formula & system & method & remark & log10 of the forward rate constant from the adsorbed state (s⁻¹) at 250 °C \\
\hline
OH-terminated amorphous SiO2 (4.1 OH nm⁻²) & reaction O-[C3H9Si]* + Mo(MeCp)(CO)2(NO) → O-Mo(CO)2(NO)* + [C3H9Si]MeCp (Mo(MeCp)(CO)2(NO) = dicarbonyl(methylcyclopentadienyl)(nitrosyl)molybdenum) at a full inhibitor layer of (dimethylamino)trimethylsilane (bound by SiMe3(NMe2) + H* → SiC3H9* + C2H7N; 2.8 per nm²), less one molecule per cell,, 10 Pa gas pressure, 1.45 nm² cell & transition-state theory on HSE06-D3(BJ)//r²SCAN+rVV10 & not checked against measurements; a higher saddle may lie on the way; an unconfirmed saddle; one patch of a glass that a learned potential made; the slab has a lower form; with estimated vibrations & -24.4 \\
wurtzite CoO(0001) with 5.7 bridging OH per nm² (a model of native cobalt oxide) & reaction RuCpEt(CO)2 → C9H9O2Ru* + H* (by C-H scission; RuCpEt(CO)2 = dicarbonyl(cyclopentadienyl)(ethyl)ruthenium), 10 Pa gas pressure, 1.40 nm² cell & transition-state theory on HSE06-D3(BJ)//r²SCAN+rVV10 & r2SCAN+rVV10 missed its lab check on sticking probabilities; a lower path may exist; with estimated vibrations & 0.6 \\